Computed values

The (010) surface of YHOS (P21/m) (7.7 Å film) was studied in HISS, where its ionization potential (IP) equals 5.99 eV.
rhombohedral ordered In0.5Al0.5P0.5Sb0.5 (11-20) (R3m) (8.4 Å film) was studied in HSEsol+SOC, where its ionization potential (IP) equals 5.21 eV.